Computed values

We ran optB88-vdW//rev-vdW-DF2 on HCN adsorbed on N/Ti-terminated TiN(100) (remark: the same calculation in rev-vdW-DF2 missed its lab check) and found that its adsorption energy, with more negative values meaning stronger binding is -0.73 eV and its ΔE_f (vs. CH4(g), NH3(g), H2(g)) is 2.37 eV.